Computed values

[r2SCAN on r2SCAN+rVV10 geometries] bare amorphous InGaZnO₄ substrate, surface Ga atom (bonded to 3 O; 2.5 Å below the adsorbate-free surface's top heavy atom) beside reacted Si2H6 (split into H3OSi (with O from the slab, with no bond to the surface) and SiH3 (on O)), coverage 0.86 per nm² (remark: one small patch, and a learned potential made the glass; other products may be lower): Ga Bader charge (ground state) = 1.35 e, q_Bader(Ga) with the core hole (hole charge included) = 1.54 e
[r2SCAN meta-GGA] zinc-blende GaAs [F4̄3m], H-Si pair (Hᵢ–Si_As), charge 0: Bader charge on a single Ga atom at 2.5 Å from the defect centre = 0.71 e, Bader charge on a single Ga atom at 2.6 Å from the defect centre = 0.51 e, Ga Bader charge averaged over 2 atoms located 2.7 Å from the center of the defect = 0.51 e, As Bader charge averaged over 2 atoms located 3.7 Å from the center of the defect = -0.66 e, Bader charge on a single As atom at 3.8 Å from the defect centre = -0.66 e, As Bader charge averaged over 4 atoms located 4.0 Å from the center of the defect = -0.66 e
[r2SCAN meta-GGA] β-Ga₂O₃ [C2/m], C dopant on an O site, charge -2, on the O site with 4 Ga at 1.87 to 2.07 Å, atom: Ga with 1 C at 1.92 Å and 5 O at 1.97 to 2.32 Å, 1.9 Å from the defect: net Bader charge on Ga in the ground state = 1.76 e, Ga Bader charge variation ΔQ with respect to the perfect lattice = -0.24 e
[r2SCAN meta-GGA] α-GaN, P-F pair (P_N–F_N), charge +2: Bader charge on a single Ga atom at 1.5 Å from the defect centre = 1.41 e, Bader charge on a single Ga atom at 2.4 Å from the defect centre = 1.47 e, Ga Bader charge averaged over 2 atoms located 2.7 Å from the center of the defect = 1.62 e, Ga Bader charge averaged over 2 atoms located 3.4 Å from the center of the defect = 1.46 e, N Bader charge averaged over 2 atoms located 3.5 Å from the center of the defect = -1.60 e, Bader charge on a single Ga atom at 3.6 Å from the defect centre = 1.63 e